First-principles data

According to r2SCAN+DMFT at 600 K with a fixed double counting, paramagnetic, with an assumed rate for phonons, Mn16Ge3SbTe8 [C2/m] (double counting: fixed, bands: r2scan, kelvin: 600) has a dc resistivity ρ at T = 600 K (DMFT) of 1130 μΩ-cm and a DMFT thermopower in the paramagnetic state at 600 K of -17 μV/K.
At the r2SCAN+DMFT at 600 K, paramagnetic, with an assumed rate for phonons level, Cu3GeO4 [R3m] (double counting: following, bands: r2scan, kelvin: 600) (remark: with mostly assumed scattering) shows a dc resistivity ρ at T = 600 K (DMFT) of 581 μΩ-cm and a S (DMFT, 600 K) of 34 μV/K.